{"compound": "tetragonal Re3Ir intermetallic", "space_group": "I4/mmm, no. 139", "system": "neutral Re vacancy (VRe) (site 2 of 2), simulation box of 32 atoms", "method": "r2SCAN meta-GGA", "avg. 1NN radial relaxation around the defect (+ outward, − inward) [Å]": -0.033, "largest displacement of a host atom [Å]": 0.062}
{"compound": "tetragonal HfZrSi2O8", "space_group": "I-4m2, no. 119", "system": "neutral O vacancy (VO) (site 1 of 2), simulation box of 36 atoms", "method": "DFT (PBE)", "avg. 1NN radial relaxation around the defect (+ outward, − inward) [Å]": -0.210, "largest displacement of a host atom [Å]": 0.217}
{"compound": "half-Heusler ScPtSb", "system": "neutral Pt vacancy (VPt), simulation box of 24 atoms", "method": "r2SCAN meta-GGA", "avg. 1NN radial relaxation around the defect (+ outward, − inward) [Å]": -0.074, "largest displacement of a host atom [Å]": 0.119}
{"compound": "monoclinic gallium aluminum nitride (GaAl3N4)", "space_group": "Pm, no. 6", "system": "neutral N vacancy (VN) (site 1 of 4), simulation box of 32 atoms", "method": "DFT (PBEsol)", "avg. 1NN radial relaxation around the defect (+ outward, − inward) [Å]": -0.028, "largest displacement of a host atom [Å]": 0.056}
{"compound": "Y2InGaAl2N6", "space_group": "P1", "system": "neutral In-on-Y antisite (site 1 of 2), 36-atom cell", "method": "DFT (PBE)", "avg. 1NN radial relaxation around the defect (+ outward, − inward) [Å]": -0.057, "largest displacement of a host atom [Å]": 0.117}
{"compound": "rhombohedral bismuth indium oxide (BiInO3)", "space_group": "R32, no. 155", "system": "neutral antisite Bi on the In sublattice (BiIn), simulation box of 30 atoms", "method": "DFT (PBEsol)", "avg. 1NN radial relaxation around the defect (+ outward, − inward) [Å]": 0.103, "largest displacement of a host atom [Å]": 0.363}
{"compound": "zinc-blende CdTe", "space_group": "F-43m", "system": "neutral Cd vacancy, 32-atom cell", "method": "DFT-LDA", "avg. 1NN radial relaxation around the defect (+ outward, − inward) [Å]": -0.320, "largest displacement of a host atom [Å]": 0.320}
{"compound": "GeSi5N8", "space_group": "I-4", "system": "neutral N vacancy (next to 3 Si), 28-atom cell", "method": "DFT (PBE)", "avg. 1NN radial relaxation around the defect (+ outward, − inward) [Å]": -0.047, "largest displacement of a host atom [Å]": 0.172}
{"compound": "InGaAlAs3", "space_group": "P3m1", "system": "neutral As vacancy (next to 3 Al and 1 In), 24-atom cell", "method": "DFT (PBEsol)", "avg. 1NN radial relaxation around the defect (+ outward, − inward) [Å]": -0.207, "largest displacement of a host atom [Å]": 0.954}
{"compound": "monoclinic indium copper oxide (InCu7O4)", "space_group": "P2/m, no. 10", "system": "neutral Cu vacancy (VCu) (site 4 of 4), simulation box of 24 atoms", "method": "DFT (PBE)", "avg. 1NN radial relaxation around the defect (+ outward, − inward) [Å]": 0.131, "largest displacement of a host atom [Å]": 0.135}
{"compound": "tetragonal IrCoNiAl3 intermetallic", "space_group": "P4mm, no. 99", "system": "neutral antisite Ir on the Co sublattice (IrCo), simulation box of 24 atoms", "method": "DFT (PBEsol)", "avg. 1NN radial relaxation around the defect (+ outward, − inward) [Å]": 0.033, "largest displacement of a host atom [Å]": 0.062}
{"compound": "orthorhombic titanium vanadium silicide (Ti5V3Si8)", "space_group": "Cmmm, no. 65", "system": "neutral Si vacancy (Vac(Si)) (next to 4 Si, 6 Ti and 2 V), simulation box of 32 atoms", "method": "r2SCAN meta-GGA", "avg. 1NN radial relaxation around the defect (+ outward, − inward) [Å]": -0.013, "largest displacement of a host atom [Å]": 0.089}